Simulation summary

chalcopyrite zinc silicon arsenide | r2SCAN | fixed-lattice dE_CBM/dT at 300 K: -0.22 meV/K | zero-point renormalization of the conduction band minimum at fixed lattice parameters: -37 meV | conduction band edge shift at 300 K (fixed lattice): -83 meV
Bi2O2Se (space group I4/mmm) | r2SCAN | temperature derivative of the valence band maximum energy at 300 K without thermal expansion: 0.08 meV/K | shift of the valence band top due to zero-point vibrations in a fixed cell: 73 meV | VBM renormalization at 300 K without thermal expansion: 78 meV
MgCdSe2 (space group R3m) | r2SCAN | temperature derivative of the valence band maximum energy at 300 K without thermal expansion: 0.33 meV/K | shift of the valence band top due to zero-point vibrations in a fixed cell: 54 meV | VBM renormalization at 300 K without thermal expansion: 130 meV
Mg2CdS3 (space group Fdd2) | r2SCAN | temperature derivative of the valence band maximum energy at 300 K without thermal expansion: 0.44 meV/K | shift of the valence band top due to zero-point vibrations in a fixed cell: 113 meV | VBM renormalization at 300 K without thermal expansion: 206 meV
F4PdSr (space group No. 140) | r2SCAN (remark: By 300 K the gap moves by over half of itself, which is too much for a theory of second order) | fixed-lattice dE_CBM/dT at 300 K: -1.04 meV/K | zero-point renormalization of the conduction band minimum at fixed lattice parameters: -446 meV | conduction band edge shift at 300 K (fixed lattice): -602 meV
Cu2GaInS4 (space group No. 82) | r2SCAN | temperature derivative of the valence band maximum energy at 300 K without thermal expansion: 0.00 meV/K | shift of the valence band top due to zero-point vibrations in a fixed cell: 20 meV | VBM renormalization at 300 K without thermal expansion: 15 meV
LiNbO6Sr3 (space group No. 167) | r2SCAN | temperature derivative of the valence band maximum energy at 300 K without thermal expansion: 0.38 meV/K | shift of the valence band top due to zero-point vibrations in a fixed cell: 327 meV | VBM renormalization at 300 K without thermal expansion: 380 meV
AlGa3Sb4 (space group No. 215) | r2SCAN | fixed-lattice dE_CBM/dT at 300 K: -0.14 meV/K | zero-point renormalization of the conduction band minimum at fixed lattice parameters: -13 meV | conduction band edge shift at 300 K (fixed lattice): -48 meV
rhombohedral barium titanate | r2SCAN | fixed-lattice dE_CBM/dT at 300 K: -0.25 meV/K | zero-point renormalization of the conduction band minimum at fixed lattice parameters: -226 meV | conduction band edge shift at 300 K (fixed lattice): -268 meV
Hg2INaO2 (space group No. 180) | r2SCAN | fixed-lattice dE_CBM/dT at 300 K: -0.39 meV/K | zero-point renormalization of the conduction band minimum at fixed lattice parameters: -82 meV | conduction band edge shift at 300 K (fixed lattice): -168 meV
wurtzite-derived N3PZn2 | r2SCAN | temperature derivative of the valence band maximum energy at 300 K without thermal expansion: 0.16 meV/K | shift of the valence band top due to zero-point vibrations in a fixed cell: 138 meV | VBM renormalization at 300 K without thermal expansion: 164 meV
Mo2SSe3 (space group No. 156) | r2SCAN | temperature derivative of the valence band maximum energy at 300 K without thermal expansion: 0.01 meV/K | shift of the valence band top due to zero-point vibrations in a fixed cell: 4 meV | VBM renormalization at 300 K without thermal expansion: 5 meV
SeTe (space group No. 1) | r2SCAN | fixed-lattice dE_CBM/dT at 300 K: -0.27 meV/K | zero-point renormalization of the conduction band minimum at fixed lattice parameters: -23 meV | conduction band edge shift at 300 K (fixed lattice): -87 meV
half-Heusler TiRhSb (space group F-43m) | r2SCAN | fixed-lattice dE_CBM/dT at 300 K: -0.08 meV/K | zero-point renormalization of the conduction band minimum at fixed lattice parameters: -16 meV | conduction band edge shift at 300 K (fixed lattice): -31 meV
CuMg2GaSe4 (space group I-42m) | r2SCAN | fixed-lattice dE_CBM/dT at 300 K: -0.23 meV/K | zero-point renormalization of the conduction band minimum at fixed lattice parameters: -33 meV | conduction band edge shift at 300 K (fixed lattice): -84 meV
cubic barium stannate (space group No. 221) | r2SCAN | temperature derivative of the valence band maximum energy at 300 K without thermal expansion: 0.29 meV/K | shift of the valence band top due to zero-point vibrations in a fixed cell: 205 meV | VBM renormalization at 300 K without thermal expansion: 249 meV
hafnium triselenide (space group No. 11) | r2SCAN | temperature derivative of the valence band maximum energy at 300 K without thermal expansion: 0.15 meV/K | shift of the valence band top due to zero-point vibrations in a fixed cell: 25 meV | VBM renormalization at 300 K without thermal expansion: 58 meV
germanium ditelluride (space group No. 122) | r2SCAN | temperature derivative of the valence band maximum energy at 300 K without thermal expansion: 0.15 meV/K | shift of the valence band top due to zero-point vibrations in a fixed cell: 15 meV | VBM renormalization at 300 K without thermal expansion: 54 meV
Ba2GeSe4 (space group P21/m) | r2SCAN | temperature derivative of the valence band maximum energy at 300 K without thermal expansion: 0.30 meV/K | shift of the valence band top due to zero-point vibrations in a fixed cell: 70 meV | VBM renormalization at 300 K without thermal expansion: 137 meV
3R-molybdenum sulfide selenide (space group No. 160) | r2SCAN | temperature derivative of the valence band maximum energy at 300 K without thermal expansion: 0.01 meV/K | shift of the valence band top due to zero-point vibrations in a fixed cell: 4 meV | VBM renormalization at 300 K without thermal expansion: 6 meV
Si2SeS3 (space group Cm) | r2SCAN | fixed-lattice dE_CBM/dT at 300 K: -0.28 meV/K | zero-point renormalization of the conduction band minimum at fixed lattice parameters: -85 meV | conduction band edge shift at 300 K (fixed lattice): -138 meV
CdMgTe4Zn2 (space group No. 121) | r2SCAN | fixed-lattice dE_CBM/dT at 300 K: -0.19 meV/K | zero-point renormalization of the conduction band minimum at fixed lattice parameters: -21 meV | conduction band edge shift at 300 K (fixed lattice): -68 meV
Th3P4 (space group I-43d) | r2SCAN | temperature derivative of the valence band maximum energy at 300 K without thermal expansion: 0.14 meV/K | shift of the valence band top due to zero-point vibrations in a fixed cell: 34 meV | VBM renormalization at 300 K without thermal expansion: 59 meV
wurtzite-kesterite Ag2S4SiZn | r2SCAN | temperature derivative of the valence band maximum energy at 300 K without thermal expansion: 0.17 meV/K | shift of the valence band top due to zero-point vibrations in a fixed cell: 53 meV | VBM renormalization at 300 K without thermal expansion: 85 meV